Relaxed structures from a DFT study of these cases:
- C on O's site with added H near the interface of amorphous HfO2 on amorphous InGaZnO4
- C on O's site near the interface of amorphous HfO2 on amorphous InGaZnO4

They can include metastable forms and reference structures, such as a clean host or a free molecule. Learned potentials proposed many of the starting structures, and made any amorphous part.

A periodic cell (CGa20HHf40In20O159Zn20, charge +4, net moment 1 μB), relaxed in HSE06:
261
Lattice="11 0 0 0 11 0 0 0 26.3517" pbc="T T T"
O 7.896 1.161 0.07
O 6.094 8.484 0.178
In 1.833 9.39 0.314
O 5.279 0.128 0.441
O 4.52 5.744 0.42
Ga 0.952 4.53 0.764
O 10.435 5.721 0.825
O 3.484 8.268 0.815
In 9.481 2.317 0.881
Zn 5.331 2.075 1.012
O 0.324 8.059 1.233
Zn 7.027 7.577 1.647
O 7.722 9.897 1.553
In 1.936 1.197 1.731
O 7.25 5.516 1.745
In 4.942 9.627 1.835
In 9.759 9.622 1.922
O 0.777 10.438 1.891
O 1.01 3.091 2.076
O 1.925 5.661 2.052
Zn 7.362 0.669 2.177
O 3.722 2.232 2.155
Ga 9.096 5.642 2.173
In 3.897 6.498 2.238
O 8.825 7.546 2.346
O 6.725 2.49 2.363
O 9.349 3.812 2.581
O 3.269 10.645 2.601
Ga 0.764 6.989 2.683
O 9.3 1.074 2.756
Zn 2.89 3.775 2.93
O 5.445 7.825 2.88
Zn 6.321 4.248 2.968
O 4.56 4.759 3.42
O 5.9 10.93 3.446
Ga 1.814 9.98 3.559
Zn 4.296 1.074 3.689
O 10.479 6.068 3.692
In 0.119 3.987 3.824
O 1.688 8.143 3.754
Zn 8.313 2.603 3.856
O 10.054 9.427 4.042
O 1.216 0.731 4.155
In 9.039 7.697 4.558
In 10.228 0.43 4.688
O 1.976 4.124 4.664
O 3.723 6.74 4.737
O 7.677 6.13 4.782
In 5.786 7.303 4.918
Ga 6.829 10.462 4.938
O 6.932 3.373 5.071
O 10.099 2.797 5.19
O 7.287 8.751 5.212
O 2.868 9.896 5.192
O 8.236 0.661 5.392
O 3.857 2.021 5.393
In 3.777 4.717 5.477
Ga 2.75 8.088 5.48
Zn 5.655 2.144 6.029
In 2.177 0.689 6.059
Ga 7.293 4.877 6.078
O 5.818 0.122 6.325
O 5.583 5.554 6.387
O 4.653 8.33 6.623
O 0.117 10.728 6.668
Ga 10.649 3.241 6.885
O 1.664 7.625 6.876
Zn 0.181 8.839 7.099
Ga 8.093 1.086 7.176
O 9.524 7.729 7.154
O 1.057 2.054 7.268
Ga 4.722 10.023 7.281
O 0.044 4.953 7.431
O 3.298 4.575 7.617
O 8.312 4.894 7.638
O 6.752 2.241 7.704
Zn 1.786 5.914 7.726
Zn 5.19 6.908 7.79
O 3.07 10.685 7.793
O 9.438 2.272 7.942
Ga 9.697 6.09 8.042
Zn 2.402 2.971 8.166
O 8.683 10.784 8.313
In 8.239 8.829 8.541
In 10.754 0.639 8.644
O 6.868 7.4 8.704
O 5.726 10.298 8.897
Zn 5.717 1.27 9.11
O 4.147 2.443 9.119
O 0.384 9.357 9.144
In 7.959 3.387 9.16
Ga 2.201 9.838 9.194
Ga 4.43 4.358 9.383
O 4.46 6.257 9.464
O 1.795 6.012 9.667
O 9.897 6.66 9.836
O 1.326 2.96 9.875
O 3.488 8.729 9.881
O 6.227 4.353 9.952
O 1.812 0.343 10.159
O 7.098 1.702 10.425
In 6.35 6.426 10.445
Ga 5.07 9.523 10.395
Ga 2.949 7.081 10.637
O 8.826 9.132 10.595
O 10.116 1.129 10.654
Ga 1.51 4.555 10.683
Ga 10.669 8.378 10.712
In 2.964 1.948 10.8
O 8.931 3.977 10.96
O 3.397 4.087 11.068
In 8.352 0.224 11.23
O 4.523 0.085 11.303
O 1.43 7.955 11.433
O 6.002 8.395 11.445
Ga 9.603 5.694 11.478
Zn 0.597 0.198 11.6
Zn 6.897 3.026 11.896
O 0.304 4.801 12.016
O 7.757 6.249 11.958
O 3.997 6.454 12.084
In 10.102 2.781 12.328
O 10.813 9.669 12.398
O 10.04 7.288 12.52
C 4.221 0.234 12.591
In 8.111 8.344 12.609
O 3.464 1.324 12.779
O 8.253 1.877 12.904
Ga 3.922 4.698 12.851
O 5.707 3.992 13.037
Zn 5.016 7.764 13.043
O 7.811 10.344 13.036
O 0.638 1.457 13.136
Ga 0.75 7.988 13.181
H 5.021 0.065 13.314
O 2.405 3.731 13.537
Zn 6.891 5.63 13.615
O 9.877 4.169 13.922
O 1.745 6.623 14.007
O 6.704 7.608 14.104
Zn 10.892 10.694 14.098
Hf 0.784 4.838 14.3
Zn 2.982 9.804 14.393
Hf 7.858 0.822 14.63
Hf 2.27 1.865 14.619
O 4.372 5.338 14.646
O 4.156 8.331 14.688
O 1.174 9.155 14.653
O 3.586 0.361 15.254
O 6.128 1.854 15.296
O 7.208 4.816 15.291
O 9.502 0.003 15.358
Hf 5.396 3.732 15.511
O 0.826 2.952 15.587
O 6.582 10.367 15.586
O 8.905 2.385 15.728
O 10.462 5.877 15.66
Hf 3.266 6.704 15.657
O 1.059 0.429 15.758
O 3.505 2.892 15.949
Hf 9.058 4.377 15.888
Hf 5.994 8.427 15.956
O 1.928 5.253 16.115
Hf 5.142 0.412 16.56
Hf 10.486 1.476 16.699
Hf 0.928 9.634 16.849
O 4.994 6.832 16.861
O 7.522 7.763 16.961
O 2.159 7.832 17.05
O 10.519 8.146 17.242
Hf 1.986 3.526 17.43
O 5.65 4.133 17.404
Hf 0.463 6.315 17.387
O 4.834 9.52 17.37
O 10.875 4.182 17.512
O 8.36 4.793 17.767
O 10.42 10.643 17.829
Hf 6.744 5.974 18.062
O 2.277 10.355 18.125
O 5.711 1.249 18.237
O 1.027 1.898 18.228
O 9.343 1.995 18.336
Hf 8.818 8.747 18.286
O 3.359 2.597 18.601
O 2.044 5.303 18.591
O 7.873 10.461 18.8
Hf 3.371 8.694 18.928
Hf 9.839 3.828 19.242
Hf 5.191 3.255 19.26
O 10.539 6.127 19.255
O 7.958 7.203 19.299
Hf 2.532 0.968 19.612
O 5.723 5.383 19.629
Hf 9.658 0.486 19.654
O 1.6 7.987 19.707
O 9.857 8.934 20.033
Hf 6.467 0.522 20.084
O 6.915 2.594 20.234
O 3.368 10.136 20.338
O 8.565 4.803 20.405
Hf 1.345 5.912 20.382
O 4.297 7.706 20.43
O 0.572 0.157 20.482
O 4.627 1.449 20.502
O 9.796 2.283 20.738
O 0.438 4.131 20.667
O 4.184 3.956 20.862
Hf 9.198 6.686 20.891
O 8.242 0.337 21.137
Hf 0.577 9.176 21.141
O 2.246 2.056 21.337
Hf 4.673 5.873 21.537
O 6.087 10.039 21.502
O 0.116 7.086 21.746
Hf 7.6 3.719 21.847
Hf 0.398 2.399 21.917
O 2.563 6.089 21.956
O 8.023 7.903 21.954
O 6.504 5.365 22.232
Hf 4.22 9.33 22.176
Hf 4.125 2.464 22.341
O 2.127 8.821 22.468
Hf 7.972 9.847 22.512
O 10.145 9.627 22.653
O 4.024 0.279 22.842
O 8.9 5.536 22.786
O 6.177 2.573 22.892
O 5.067 7.522 23.002
O 4.145 4.421 23.221
O 8.737 2.976 23.356
O 0.593 0.962 23.471
Hf 1.619 7.102 23.467
O 0.442 3.551 23.55
Hf 7.29 6.804 23.57
O 8.573 0.13 24.115
O 7.238 8.828 24.176
O 3.287 2.225 24.321
Hf 9.714 4.556 24.434
O 6.163 0.407 24.54
Hf 10.467 10.544 24.483
Hf 7.291 2.125 24.631
O 0.155 6.164 24.55
O 3.964 9.332 24.562
O 3 6.459 24.736
Hf 4.163 0.308 24.857
O 5.945 5.968 24.865
O 0.724 8.748 24.944
Hf 1.22 2.218 25.004
Hf 4.027 4.428 25.164
O 8.63 6.452 25.173
Hf 4.634 7.526 25.344
O 5.61 3.151 25.728
O 8.257 3.735 25.697
Hf 7.305 10.142 25.828
Hf 10.268 7.395 25.893
O 10.844 0.954 25.977
O 10.797 3.462 25.992
O 2.286 3.833 26.027
O 9.383 9.325 25.961
O 2.403 0.449 26.08
Zn 6.79 4.914 26.309

A periodic cell (CGa20HHf40In20O159Zn20, charge +3), relaxed in HSE06:
261
Lattice="11 0 0 0 11 0 0 0 26.3517" pbc="T T T"
O 7.9 1.164 0.069
O 6.097 8.485 0.182
In 1.833 9.392 0.311
O 5.282 0.127 0.447
O 4.517 5.748 0.422
Ga 0.946 4.529 0.762
O 10.431 5.724 0.83
O 3.481 8.268 0.825
In 9.483 2.314 0.886
Zn 5.334 2.075 1.01
O 0.32 8.059 1.234
O 7.728 9.898 1.553
In 1.937 1.194 1.737
O 7.251 5.516 1.746
Zn 7.03 7.581 1.656
In 4.942 9.627 1.84
In 9.76 9.612 1.937
O 0.778 10.435 1.895
O 1.923 5.658 2.046
O 1.002 3.085 2.071
Zn 7.364 0.667 2.185
O 3.723 2.233 2.154
Ga 9.096 5.645 2.185
In 3.896 6.499 2.246
O 6.727 2.489 2.36
O 8.824 7.547 2.368
O 9.346 3.81 2.584
O 3.272 10.648 2.61
Ga 0.762 6.984 2.682
O 9.3 1.072 2.769
Zn 2.892 3.778 2.922
O 5.445 7.825 2.885
Zn 6.325 4.244 2.973
O 4.563 4.757 3.42
O 5.905 10.93 3.453
Ga 1.817 9.975 3.565
Zn 4.301 1.08 3.694
O 10.482 6.061 3.695
O 1.694 8.136 3.746
In 0.117 3.977 3.827
Zn 8.317 2.595 3.867
O 10.058 9.422 4.057
O 1.219 0.727 4.162
O 1.977 4.12 4.648
In 9.045 7.691 4.596
In 10.233 0.423 4.709
O 3.72 6.73 4.737
O 7.68 6.118 4.783
In 5.784 7.291 4.924
Ga 6.823 10.457 4.954
O 6.931 3.36 5.073
O 10.098 2.791 5.197
O 7.28 8.743 5.21
O 2.862 9.884 5.194
O 8.237 0.648 5.411
O 3.866 2.024 5.395
In 3.772 4.7 5.485
Ga 2.749 8.076 5.489
In 2.184 0.68 6.073
Zn 5.66 2.127 6.053
Ga 7.294 4.864 6.08
O 5.799 0.104 6.333
O 5.584 5.544 6.382
O 4.653 8.312 6.629
O 0.127 10.729 6.68
Ga 10.653 3.238 6.894
O 1.654 7.611 6.873
O 9.509 7.718 7.125
Zn 0.171 8.832 7.11
Ga 8.119 1.076 7.199
O 1.072 2.065 7.263
Ga 4.723 9.999 7.31
O 0.038 4.955 7.425
O 3.29 4.567 7.608
O 8.313 4.872 7.637
O 6.765 2.221 7.717
Zn 1.784 5.905 7.745
Zn 5.197 6.889 7.798
O 3.067 10.663 7.796
O 9.454 2.263 7.958
Ga 9.686 6.086 8.04
Zn 2.405 2.967 8.2
O 8.702 10.768 8.325
In 8.232 8.819 8.563
In 10.792 0.648 8.678
O 6.892 7.356 8.698
O 5.723 10.275 8.919
Zn 5.715 1.246 9.122
O 4.156 2.434 9.121
O 0.369 9.308 9.137
In 7.962 3.38 9.183
Ga 2.18 9.809 9.194
Ga 4.439 4.337 9.418
O 4.465 6.232 9.462
O 1.802 5.976 9.684
O 9.89 6.668 9.825
O 3.481 8.693 9.833
O 1.354 2.933 9.907
O 6.236 4.343 9.989
O 1.723 0.355 10.071
O 7.087 1.691 10.436
Ga 5.006 9.559 10.437
In 6.338 6.436 10.465
Ga 2.95 7.067 10.638
O 8.812 9.128 10.607
O 10.091 1.142 10.67
Ga 1.533 4.523 10.72
Ga 10.669 8.382 10.732
In 3.001 1.883 10.826
O 8.975 3.988 10.936
O 3.416 4.07 11.085
In 8.346 0.213 11.239
O 4.363 0.069 11.287
O 1.444 7.951 11.429
O 5.982 8.407 11.438
Ga 9.618 5.701 11.472
Zn 0.603 0.236 11.607
Zn 6.824 2.98 11.915
O 0.312 4.812 12.031
O 7.763 6.248 11.962
O 4.013 6.455 12.085
In 10.071 2.785 12.341
O 10.83 9.679 12.372
O 10.056 7.305 12.505
In 8.11 8.338 12.615
C 4.093 0.123 12.679
O 3.401 1.363 12.817
O 8.214 1.885 12.911
Ga 3.915 4.7 12.866
O 7.828 10.337 13.046
O 5.698 3.992 13.065
Zn 5 7.802 13.052
H 5.059 0.242 13.19
O 0.59 1.466 13.151
Ga 0.79 8.019 13.183
O 2.395 3.758 13.549
Zn 6.884 5.636 13.621
O 9.86 4.186 13.922
O 1.744 6.63 14.015
Zn 3.118 9.88 14.012
O 6.705 7.61 14.102
Zn 10.908 10.689 14.093
Hf 0.781 4.84 14.302
Hf 7.841 0.814 14.633
Hf 2.285 1.845 14.616
O 1.264 9.201 14.612
O 4.372 5.351 14.656
O 4.162 8.346 14.72
O 9.498 0.003 15.346
O 3.547 0.34 15.32
O 6.118 1.855 15.307
O 7.202 4.828 15.303
Hf 5.385 3.733 15.511
O 0.82 2.965 15.586
Hf 3.264 6.734 15.64
O 6.574 10.365 15.59
O 8.896 2.386 15.723
O 10.451 5.881 15.669
O 1.041 0.453 15.751
Hf 9.052 4.378 15.886
O 3.498 2.911 15.951
Hf 5.985 8.429 15.957
O 1.921 5.271 16.122
Hf 5.117 0.404 16.549
Hf 10.482 1.475 16.681
Hf 0.983 9.646 16.792
O 5.001 6.834 16.874
O 7.535 7.763 16.947
O 2.178 7.84 17.065
O 10.549 8.167 17.21
Hf 1.981 3.533 17.418
O 5.651 4.136 17.407
Hf 0.471 6.326 17.378
O 4.856 9.512 17.411
O 10.88 4.193 17.521
O 8.36 4.788 17.774
O 10.441 10.642 17.811
Hf 6.742 5.98 18.05
O 2.294 10.364 18.117
O 5.699 1.256 18.236
O 1.026 1.902 18.232
O 9.339 1.998 18.329
Hf 8.841 8.752 18.254
O 3.354 2.607 18.604
O 2.05 5.304 18.597
O 7.891 10.461 18.781
Hf 3.385 8.703 18.91
Hf 9.834 3.828 19.232
Hf 5.191 3.255 19.251
O 10.544 6.143 19.25
O 7.968 7.212 19.284
Hf 9.671 0.484 19.63
Hf 2.527 0.973 19.597
O 5.725 5.394 19.628
O 1.611 7.988 19.713
O 9.866 8.926 20.022
Hf 6.473 0.527 20.063
O 6.92 2.599 20.23
O 3.366 10.14 20.336
O 8.573 4.811 20.41
Hf 1.345 5.916 20.374
O 4.304 7.722 20.436
O 0.58 0.155 20.475
O 4.635 1.452 20.506
O 9.805 2.278 20.727
O 0.432 4.14 20.672
O 4.193 3.959 20.863
Hf 9.2 6.701 20.874
O 8.251 0.332 21.117
Hf 0.587 9.174 21.125
O 2.248 2.059 21.335
Hf 4.675 5.88 21.527
O 6.09 10.047 21.492
O 0.117 7.091 21.749
Hf 7.597 3.727 21.842
Hf 0.399 2.406 21.91
O 8.02 7.909 21.948
O 2.566 6.092 21.952
O 6.5 5.371 22.233
Hf 4.224 9.33 22.155
Hf 4.125 2.463 22.335
O 2.13 8.824 22.47
Hf 7.976 9.854 22.5
O 10.144 9.631 22.649
O 4.026 0.275 22.844
O 8.895 5.545 22.79
O 6.178 2.577 22.894
O 5.068 7.53 23.002
O 4.143 4.421 23.222
O 8.739 2.979 23.346
O 0.591 0.966 23.47
Hf 1.619 7.105 23.458
O 0.439 3.554 23.551
Hf 7.289 6.812 23.567
O 8.572 0.14 24.108
O 7.241 8.836 24.172
O 3.283 2.223 24.32
Hf 9.712 4.56 24.426
O 6.162 0.411 24.545
Hf 10.466 10.546 24.476
Hf 7.295 2.126 24.624
O 0.155 6.167 24.55
O 3.954 9.334 24.585
O 2.999 6.461 24.733
Hf 4.161 0.307 24.856
O 5.944 5.973 24.866
O 0.723 8.752 24.945
Hf 1.217 2.219 25.002
Hf 4.026 4.429 25.162
O 8.627 6.46 25.175
Hf 4.631 7.528 25.349
O 5.608 3.154 25.729
O 8.253 3.74 25.685
Hf 7.307 10.143 25.828
Hf 10.267 7.397 25.89
O 10.843 0.954 25.976
O 10.79 3.464 25.992
O 2.282 3.836 26.025
O 9.382 9.327 25.956
O 2.404 0.452 26.085
Zn 6.791 4.918 26.308

A periodic cell (CGa20HHf40In20O159Zn20, charge +3), relaxed in HSE06:
261
Lattice="11 0 0 0 11 0 0 0 26.3517" pbc="T T T"
O 7.899 1.165 0.068
O 6.102 8.484 0.182
In 1.839 9.393 0.312
O 5.288 0.127 0.447
O 4.525 5.748 0.423
Ga 0.95 4.532 0.762
O 10.436 5.726 0.831
O 3.49 8.27 0.822
In 9.474 2.32 0.889
Zn 5.342 2.074 1.014
O 0.331 8.06 1.231
O 7.727 9.905 1.56
In 1.94 1.202 1.736
Zn 7.045 7.589 1.657
O 7.261 5.524 1.753
In 4.95 9.632 1.843
In 9.763 9.616 1.94
O 0.778 10.441 1.887
O 1.935 5.662 2.041
O 1.013 3.092 2.072
Zn 7.366 0.667 2.21
O 3.731 2.235 2.155
Ga 9.105 5.654 2.194
In 3.906 6.513 2.244
O 6.742 2.495 2.349
O 8.839 7.558 2.368
O 9.359 3.818 2.585
O 3.273 10.652 2.592
Ga 0.779 6.99 2.68
O 9.302 1.077 2.776
Zn 2.907 3.785 2.916
O 5.462 7.837 2.879
Zn 6.339 4.245 2.983
O 4.574 4.772 3.414
O 5.91 10.936 3.486
Ga 1.814 9.984 3.552
Zn 4.297 1.075 3.698
O 10.5 6.069 3.695
O 1.72 8.142 3.732
In 0.135 3.986 3.828
Zn 8.336 2.608 3.871
O 1.222 0.741 4.15
O 10.089 9.429 4.059
O 2 4.135 4.642
In 9.077 7.7 4.607
In 10.242 0.433 4.716
O 3.753 6.769 4.729
O 7.709 6.127 4.768
In 5.818 7.313 4.916
Ga 6.829 10.468 4.989
O 6.933 3.38 5.054
O 10.095 2.811 5.192
O 7.308 8.755 5.21
O 2.875 9.915 5.164
O 8.254 0.652 5.431
O 3.888 2.01 5.4
In 3.792 4.75 5.466
Ga 2.787 8.117 5.482
In 2.191 0.693 6.064
Zn 5.68 2.136 6.053
Ga 7.316 4.878 6.068
O 5.846 0.11 6.404
O 5.615 5.578 6.37
O 4.672 8.359 6.632
O 0.123 10.764 6.698
Ga 10.662 3.252 6.886
O 1.679 7.659 6.853
O 9.552 7.718 7.096
Zn 0.194 8.867 7.094
Ga 8.156 1.073 7.221
O 1.097 2.101 7.219
O 0.063 4.97 7.408
Ga 4.733 10.026 7.369
O 3.306 4.658 7.569
O 8.341 4.878 7.617
O 6.815 2.256 7.697
Zn 1.788 5.961 7.721
Zn 5.229 6.932 7.782
O 3.048 10.65 7.771
O 9.49 2.272 7.975
Ga 9.711 6.089 8.032
Zn 2.423 3.045 8.107
O 8.707 10.784 8.382
In 8.339 8.803 8.572
In 10.839 0.7 8.731
O 6.938 7.391 8.654
O 4.181 2.526 8.999
O 5.609 10.385 9.033
Zn 5.73 1.331 9.084
O 0.375 9.266 9.133
In 7.983 3.404 9.176
Ga 2.168 9.81 9.175
Ga 4.449 4.412 9.371
O 4.491 6.3 9.452
O 1.809 6.024 9.655
O 1.383 2.978 9.831
O 9.876 6.676 9.815
O 3.475 8.764 9.916
O 1.684 0.379 9.996
O 6.246 4.373 9.951
O 7.092 1.701 10.43
In 6.401 6.452 10.416
Ga 2.959 7.09 10.643
O 8.841 9.13 10.621
Ga 5.011 9.592 10.558
O 10.133 1.145 10.729
In 3.04 1.95 10.718
Ga 1.525 4.559 10.675
Ga 10.7 8.419 10.757
O 9.011 4 10.906
O 3.414 4.146 11.031
In 8.373 0.212 11.228
O 6.054 8.352 11.402
Ga 9.634 5.708 11.47
O 1.442 7.916 11.458
Zn 0.77 0.275 11.707
Zn 6.781 2.949 11.912
O 0.338 4.82 12.025
O 7.775 6.22 11.966
O 4.684 10.628 12.03
O 3.998 6.477 12.097
C 3.878 0.694 12.315
In 10.025 2.772 12.328
O 10.897 9.688 12.366
O 10.046 7.308 12.515
In 8.093 8.325 12.602
Ga 3.899 4.705 12.833
O 2.677 0.279 12.936
O 8.159 1.895 12.917
H 4.435 1.338 13.02
Zn 5.007 7.838 13.018
O 5.659 3.962 13.051
O 7.925 10.329 13.061
Ga 0.761 7.979 13.199
O 0.439 1.506 13.251
O 2.422 3.613 13.489
Zn 6.865 5.618 13.6
O 9.853 4.194 13.904
O 1.74 6.578 13.999
O 6.679 7.601 14.098
Zn 10.806 10.647 14.083
Hf 0.783 4.787 14.28
Zn 2.952 9.87 14.351
Hf 7.834 0.806 14.629
Hf 2.201 1.782 14.62
O 4.335 5.329 14.633
O 4.112 8.363 14.672
O 1.123 9.11 14.702
O 6.119 1.849 15.315
O 7.178 4.812 15.284
O 3.591 0.383 15.363
O 9.47 10.989 15.396
Hf 5.346 3.716 15.505
O 0.808 2.927 15.601
O 10.467 5.846 15.648
Hf 3.237 6.712 15.618
O 6.586 10.347 15.592
O 8.898 2.382 15.716
O 1.031 0.397 15.768
O 3.468 2.901 15.934
Hf 9.032 4.371 15.863
Hf 5.971 8.414 15.938
O 1.921 5.236 16.109
Hf 5.159 0.394 16.578
Hf 10.463 1.454 16.689
O 4.979 6.819 16.832
Hf 0.91 9.596 16.84
O 7.503 7.758 16.954
O 2.149 7.807 17.062
O 10.5 8.116 17.244
Hf 1.983 3.507 17.416
O 5.63 4.123 17.4
Hf 0.459 6.286 17.375
O 4.838 9.497 17.399
O 10.876 4.171 17.519
O 8.352 4.789 17.756
O 10.401 10.615 17.841
Hf 6.727 5.964 18.038
O 2.258 10.329 18.131
O 1.02 1.876 18.232
O 5.716 1.254 18.259
O 9.331 1.986 18.332
Hf 8.804 8.737 18.276
O 3.353 2.578 18.601
O 2.041 5.284 18.592
O 7.866 10.452 18.813
Hf 3.369 8.69 18.913
Hf 9.832 3.823 19.236
Hf 5.183 3.247 19.256
O 10.537 6.111 19.256
O 7.945 7.191 19.288
Hf 9.65 0.481 19.647
Hf 2.511 0.954 19.598
O 5.713 5.382 19.619
O 1.598 7.974 19.716
O 9.845 8.887 20.037
Hf 6.464 0.526 20.093
O 6.913 2.599 20.24
O 3.37 10.132 20.332
O 8.563 4.801 20.405
Hf 1.341 5.901 20.374
O 4.293 7.708 20.435
O 0.559 0.138 20.481
O 4.629 1.449 20.516
O 9.794 2.276 20.732
O 0.432 4.123 20.673
O 4.175 3.954 20.86
Hf 9.192 6.691 20.876
O 8.243 0.334 21.143
Hf 0.569 9.156 21.134
O 2.237 2.043 21.333
Hf 4.668 5.873 21.527
O 6.085 10.036 21.509
Hf 7.595 3.723 21.848
O 0.112 7.074 21.752
Hf 0.392 2.396 21.914
O 2.559 6.082 21.954
O 8.014 7.899 21.953
O 6.496 5.368 22.229
Hf 4.216 9.323 22.162
Hf 4.117 2.461 22.336
O 2.121 8.815 22.468
Hf 7.971 9.842 22.514
O 10.139 9.618 22.658
O 4.018 0.271 22.845
O 8.891 5.532 22.789
O 6.171 2.575 22.895
O 5.06 7.525 23.003
O 4.141 4.419 23.221
O 8.733 2.973 23.357
O 0.588 0.959 23.473
Hf 1.618 7.095 23.461
O 0.435 3.548 23.551
Hf 7.288 6.803 23.569
O 8.571 0.125 24.118
O 7.235 8.826 24.179
O 3.28 2.221 24.318
Hf 9.71 4.557 24.433
O 6.161 0.409 24.544
Hf 10.465 10.541 24.484
Hf 7.286 2.13 24.633
O 0.155 6.162 24.553
O 3.953 9.332 24.582
O 3.002 6.459 24.737
Hf 4.16 0.307 24.856
O 5.943 5.967 24.865
O 0.724 8.749 24.947
Hf 1.214 2.216 25.004
Hf 4.027 4.432 25.163
O 8.63 6.456 25.174
Hf 4.635 7.529 25.349
O 5.607 3.151 25.728
O 8.25 3.742 25.694
Hf 7.307 10.146 25.833
Hf 10.27 7.396 25.895
O 10.84 0.954 25.977
O 10.79 3.463 25.995
O 2.283 3.836 26.022
O 9.382 9.323 25.966
O 2.404 0.454 26.083
Zn 6.789 4.924 26.319
